Calculated properties

| Compound | System | Functional | Remark | Result |
|---|---|---|---|---|
| amorphous mixed oxide of indium, gallium and zinc in the atomic proportions 2:1:2 | Zn atom (bonded to 4 O; 3.15 Å from the defect) at an O vacancy holding two H (charge +2; as one H on metal and a hydroxyl; the missing O was bonded to 2 In, 1 Ga and 1 Zn; nearest metals Zn at 1.9 Å, In at 2.2 Å, Ga at 2.4 Å, In at 2.6 Å and Zn at 3.2 Å) | LAK on r²SCAN geometries | such values missed their lab check; a learned potential made the glass; the sign means little, as η is near 1 | C_Q (e²qQ/h) of ⁶⁷Zn -21.7 MHz |
| amorphous InGaZnO4 (cooled at 3 K/ps) | Zn atom (bonded to 4 O at 1.90 to 1.97 Å), defect-free, quenched sample 2 | LAK on r²SCAN geometries | such values missed their lab check; a learned potential made the glass | C_Q (e²qQ/h) of ⁶⁷Zn -13.8 MHz |
| amorphous In-Zn oxide (In:Zn = 1:3) | Zn atom (bonded to 4 O; 2.79 Å from the defect) at an O vacancy holding one H (charge -1; as H on metal; the missing O was bonded to 1 In and 3 Zn; nearest metals Zn at 1.9 Å, Zn at 2.0 Å, Zn at 2.1 Å, In at 2.1 Å and Zn at 3.0 Å) | r²SCAN | such values missed their lab check; a learned potential made the glass; it may ionize in a larger cell; metals trap two of the electrons, and in HSE06 such forms are almost never as stable as charge +1 | C_Q (e²qQ/h) of ⁶⁷Zn 30.2 MHz; EFG asymmetry parameter η 0.18 |
| amorphous mixed oxide of indium, gallium and zinc in the atomic proportions 1:1:4 | Zn atom (bonded to 4 O at 1.91 to 2.02 Å), pristine, quenched model 1 | HSE06 on r²SCAN geometries | such values missed their lab check; a learned potential made the glass | C_Q (e²qQ/h) of ⁶⁷Zn 14.9 MHz |
| amorphous mixed oxide of indium, gallium and zinc in the atomic proportions 5:1:6 | Zn atom (bonded to 4 O; 2.87 Å from the defect) at an O vacancy holding two H (charge +2; as one H on metal and a hydroxyl; the missing O was bonded to 1 In, 1 Ga and 1 Zn; nearest metals Zn at 1.7 Å, Ga at 2.0 Å, In at 2.8 Å, Zn at 3.3 Å and Zn at 3.3 Å) | HSE06 on r²SCAN geometries | such values missed their lab check; a learned potential made the glass | C_Q (e²qQ/h) of ⁶⁷Zn 30.3 MHz |
| amorphous mixed oxide of indium, gallium and zinc in the atomic proportions 3:1:2 | Zn atom (bonded to 4 O; 3.59 Å from the defect) at an O vacancy holding one H (charge -1; as H on metal; the missing O was bonded to 3 In; nearest metals In at 1.5 Å, In at 2.2 Å, Ga at 2.5 Å, In at 2.7 Å and In at 3.5 Å) | r²SCAN | such values missed their lab check; a learned potential made the glass; it may ionize in a larger cell; metals trap two of the electrons, and in HSE06 such forms are almost never as stable as charge +1; includes a lasting rearrangement of the glass | C_Q (e²qQ/h) of ⁶⁷Zn 15.0 MHz; EFG asymmetry parameter η 0.62 |
| amorphous In-Ga-Zn oxide (In:Ga:Zn = 1:1:2) | Zn atom (bonded to 4 O; 3.27 Å from the defect) at an O vacancy (charge 0; the missing O was bonded to 1 In, 1 Ga and 1 Zn; nearest metals Ga at 1.4 Å, In at 1.8 Å, Zn at 2.4 Å, Zn at 3.2 Å and Zn at 3.3 Å) | r²SCAN | such values missed their lab check; a learned potential made the glass | C_Q (e²qQ/h) of ⁶⁷Zn -17.7 MHz; EFG asymmetry parameter η 0.50 |
| indium zinc oxide (amorphous, 1 In per 2 Zn) | Zn atom (bonded to 4 O at 1.89 to 2.12 Å), pristine, quenched model 2 | r²SCAN | such values missed their lab check; a learned potential made the glass | C_Q (e²qQ/h) of ⁶⁷Zn -27.3 MHz; EFG asymmetry parameter η 0.88 |